LDA gives a sheet of α-GeSe (Pnma) (3 layers) (remark: doubtful) an energy of cleavage of 0.40 J/m^2.
PBEsol gives a (101̄1)-oriented hexagonal lanthanum sesquioxide surface (8.9 Å film) a mean nearest-neighbor separation of 2.274 Å, an extent of the slab's atomic coordinates along the surface normal of 7.842 Å and a closest atom–atom distance of 2.167 Å.